At the r²SCAN on r²SCAN+rVV10 geometries level, a free-standing (001) film of 6 cation layers cut from polar orthorhombic (Pca21) HfO2 (polar axis c, 1×2 cell, with 2 × (OH⁻ added on the positive face and H⁺ added on the negative face), doped with 1 Be for Hf and 1 O vacancy per 52 Å² cell, dopants in the outermost cation layer at the polarization's positive face) (remark: not checked against measurements; includes a lasting rearrangement of the host) shows a solution energy (taking up wurtzite BeO and giving off monoclinic HfO2) of 0.792 eV per Be.

According to transition-state theory on HSE06-D3(BJ)//r²SCAN+rVV10 with a CCSD(T) cluster correction, the etch step (*N)SiF3 + MeOH(g) → *NH + SiF3(OCH3)(g) (MeOH breaking the last Si-N back bond; once the site has reacted with 2 HF; the site also has a dative bond) on NH2/NH-terminated β-Si3N4(0001) (6.0 NH2/nm², 6.0 NH/nm²) (1.50 nm² cell) (remark: r2SCAN+rVV10 missed its lab check on barriers; the reference surface relaxed to a lower form) has a log10 reaction rate (s⁻¹ per free site, from gas, 1 Torr, 25 °C) of -8.3, a log10 reaction rate (s⁻¹ per free site, from gas, 1 Torr, 250 °C) of -4.4, a log10 reaction rate (s⁻¹ per free site, from gas, 1 Torr, 600 °C) of -2.2, a log base 10 of the per-second reaction rate constant of the adsorbed species at 25 °C of -6.2, a log base 10 of the per-second reaction rate constant of the adsorbed species at 250 °C of 1.1 and a log base 10 of the per-second reaction rate constant of the adsorbed species at 600 °C of 5.0.